Calculated properties

When the (110) surface plane of α-LiBi (d_slab = 7.1 Å) is calculated with DFT (LDA), the average DOS within approximately ±0.2 eV of the Fermi level is 0.512 states/eV per atom.